DFT results

shorted VN/KNbO₃/VN ferroelectric capacitor (tetragonal P4mm film, all layers (001)-oriented), 16 cation planes thick, ending in NbO2 below and KO above, rock-salt VN strained to fit the film, started as one domain, polarized away from the top interface by r²SCAN+rVV10 (remark: not checked against measurements; sensitive to the k-mesh; carriers spilled into the film in r2SCAN+rVV10, so barriers and fields reflect a pinned band edge, not the interface) → electric displacement field at the center of the film 37.2 μC cm⁻²